Computed values

Nb3TeI7 (space group P3m1), gap: G0W0, wavelength: 1064, thickness: 500 / r2SCAN+rVV10 with independent particles and G0W0's gap, at long wavelengths / long-wave refractive index by independent particles 3.00 / long-wave birefringence by independent particles 0.219
delafossite AgAlO2 (space group R-3m), gap: HSE06, wavelength: 532, thickness: 500 / r2SCAN with independent particles and HSE06's gap, at long wavelengths / long-wave refractive index by independent particles 2.22 / long-wave birefringence by independent particles 0.084